First-principles data

formula	space group	case	method	remark	result
non-crystalline Si3N4 with 4.3 surface NH2 and 4.3 surface NH per square nanometer	-	reaction Mo(CO)6 → MoC6O6(NH2)* (in which the surface's Si-N bond parts, with what it took from the surface in brackets) at a full inhibitor layer of methanesulfonic acid (bound by MeSO3H + NH2* → CH3SO3* + NH3; 3.4 per nm²), less one molecule per cell,, in-plane cell area 1.16 nm², pressure of the gas 10 Pa	transition-state theory on r2SCAN+rVV10	not checked against measurements; its edge-sharing tetrahedra may be unusually reactive; one patch of a glass that a learned potential made; the slab has a lower form; with estimated vibrations	log10 of the prefactor of the reaction from the adsorbed state in s⁻¹ (250 °C) 12.2; log10 of the rate constant of the reaction from the adsorbed state in s⁻¹ (250 °C) -7.4
monoclinic hafnium dioxide	-	Sn incorporated on the Hf sublattice complexed with the O vacancy, O site surrounded by 3 Hf atoms averaging 2.08 Å away, m_tot(q = +1) = 1 μB, m_tot(q = 0) = 0 μB	HSE06 + one-dimensional multiphonon theory	one charge is never the lowest (negative U); other routes probably dominate; such values missed their lab check badly, and real capture can be far faster	direct multiphonon capture cross-section at 300 K (electron capture at charge +1) 1.7e-19 cm²; direct multiphonon capture cross-section at 150 K (electron capture at charge +1) 1.9e-20 cm²; direct multiphonon capture cross-section at 450 K (electron capture at charge +1) 1.4e-18 cm²; direct multiphonon capture coefficient at 300 K (electron capture at charge +1) 1.6e-12 cm³/s; activation energy of the capture cross-section near 300 K (electron capture at charge +1) 0.12 eV
dangling bond on an N atom bonded to three Ga, near Si3N4/polar-GaN interfaces	-	0.8 Å into the GaN from interface 2, the N face, (000-1), of GaN against Si3N4, total charge 0, reaction: N-H + H′2 → N-H′ + HH′	DFT-r2SCAN	one path at one site in one model; an end point may not be fully relaxed; more than one step, with one saddle converged; the path dips below its start; not checked against measurements	forward barrier 0.79 eV
Cu5Zn8	I-43m, #217	-	RPBE//rev-vdW-DF2	not checked against measurements	harmonic enthalpy of formation at 298 K -0.100 eV/atom